## Zr₂FeIn (110) surface [P4/mmm], t_film = 11.1 Å
HSE06 results
total magnetic moment per atom: 0.12 μ_B/atom

## Hf₂PdGe₂ (100) surface [P4/mbm], t_film = 9.8 Å
LDA results
density of states within about 0.2 eV of the Fermi energy: 0.629 states/eV per atom